First-principles data

At the ωB97X-D3(BJ) level, gaseous ScCl⁻ (doublet, anion of: scandium monochloride) shows a Sc Hirshfeld charge of -0.57 e, a Cl Hirshfeld charge of -0.43 e, a Hirshfeld spin population on the Sc atom of 0.99 and a Hirshfeld spin population on the Cl atom of 0.01.
At the ωB97X-D3(BJ) level, gaseous ScCl3(NH3)⁺ (doublet, cation of: amminetrichloroscandium) shows a Sc Hirshfeld charge of 0.69 e, a min. signed Hirshfeld charge on one Cl atom of -0.15 e, a most positive chlorine Hirshfeld atomic charge of 0.04 e, an ammine ligand charge (Hirshfeld) of 0.39 e, a Hirshfeld spin population on the Sc atom of 0.00 and a lowest integrated spin density on a single Cl atom (Hirshfeld partitioning) of 0.00.